DFT results

According to r2SCAN+rVV10, the reaction CH3* + H* → CH4(g) (recombinative desorption) at two bonded surface atoms (In-CH3 and P-H) on otherwise clean InP(110) (1.47 nm² cell) has a d(C–H) at the TS (bond formed) of 1.60 Å, a d(In–C) at the TS (bond cleaved) of 2.34 Å, a d(P–H) at the TS (bond cleaved) of 1.70 Å and a lower bound on the imaginary frequency of the transition state of 1244 1/cm.

According to r2SCAN+rVV10, the reaction Et* → CH2=CH2* + H* (ligand's decomposition on a metal; following C2H6 → Et* + H) on bare Ta(110) (1.23 nm² cell) has a d(C–H) at the TS (bond cleaved) of 1.54 Å and a lower bound on the imaginary frequency of the transition state of 1078 1/cm.